DFT results

Crystal	Case	Theory	Remark	NH$_{2}$ binding energy (positive = bound) vs. the free radical, charge state 0 before and after [eV]	Energy released on binding a free NH$_{2}$ radical, E$_{F}$ at the VBM of Ge [eV]	Binding energy (positive if bound) relative to a free NH$_{2}$ radical, Fermi level at mid-gap of Ge [eV]	E$_{b}$ (>0 bound, free NH$_{2}$ radical reference) with E$_{F}$ at the CBM of Ge [eV]
Ge dangling bond (backed by three Ge) with added NH$_{2}$ near the Al$_{2}$O$_{3}$/Ge(001) interface	bottom interface Ge(001)/Al$_{2}$O$_{3}$, no. 2, 0.5 Å on the Ge side	r2SCAN meta-GGA	one site in one model; the site was built around H, so may be tight; a lower structure may be missing; its depth differs with its charge; not checked against measurements	2.79	2.66	2.53	2.40